DFT results

Task: estimate the PBEsol on HSE06 geometries result for the chlorine-magnesium pair (ClO–MgZr) in monoclinic zirconia (charge 0, spin 1/2, on the O site with 3 Zr at a mean 2.09 Å, about C1 symmetry, nucleus: Zr with 6 O at 2.05 to 2.25 Å and 1 Cl at 2.67 Å, 5.1 Å from the atom with the most spin) (remark: this charge is never the stable one).
Answer: e²qQ/h (⁹¹Zr) -43.2 MHz and N↑ − N↓ in the atom's Voronoi cell 0.009 electrons

Task: estimate the r2SCAN on HSE06 geometries result for the titanium-yttrium pair (TiHf–YHf) in HZO (HfZrO4) [Pc, No. 7] (polar orthorhombic phase, Hf and Zr in alternate (001) planes, charge 0, spin 1/2, about C1 symmetry, nucleus: Zr with 7 O at 2.03 to 2.25 Å, 3.18 Å from the atom with the most spin) (remark: not checked against measurements; a lower, rearranged state exists).
Answer: e²qQ/h (⁹¹Zr) -31.2 MHz